First-principles data

With r2SCAN+rVV10, we obtain for the band of the rock of NH2 bonded to N and Ru (mixed with the twist of NH2 bonded to N and Ru; one mode per cell) at the reacting site after the step O-Ru(EtCp)* + N2H4 → O-Ru(NHNH2)* + EtCpH (earlier: Ru(EtCp)(dmpd) binds at O-H and loses dmpd as Hdmpd; dmpd = 2,4-dimethylpentadienyl) on α-cristobalite SiO2(101) slab bearing 4.9 single silanols (≡Si-OH) per square nanometer of surface (1.6 nm² cell) (remark: not checked against measurements; the product may have lower forms; less sure, as it couples to atoms that were held) an infrared intensity (per cell, field normal to the surface) of 3.9 km/mol.
With r2SCAN+rVV10, we obtain for the etch step Cl2(g) → Cl (on 1 Hf and 1 O) + Cl (on 1 Hf), with the surface's Hf-O parted (Cl2 breaking its Cl-Cl bond) on clean m-HfO2(-111) (1.31 nm² cell) (remark: not checked against measurements) an adsorption energy before reaction (negative if bound) of -0.76 eV and a reaction energy (from the separated reactants to the product) of -1.04 eV.